Task: estimate the TASK result for O on C's site with added H near the interface of nitrided SiO2 on the polar faces of 4H-SiC (3.3 Å inside 4H-SiC at interface 1 with nitrided SiO2 (Si face, (0001))) (remark: one site in one model; shallow levels aren't counted).
Answer: trap charge state in equilibrium with EF at Ev of 4H-SiC 1 e and q(EF = EC), 4H-SiC -1 e